the third saddle point along the reaction path for Ga–P bond rupture by H3PO4 in water-solvated Ga(OH)2(H2O)-PH2 (cluster model for GaP) (4 further explicit waters, etchant at 1 mol/L, a path on which the metal first binds the new group; at this point: Ga-P breaks) was studied in B3LYP-D4/C-PCM, where its gallium–phosphorus separation along the bond to the leaving group equals 3.100 angstrom and its abs(ν_imag) equals 61 cm⁻¹.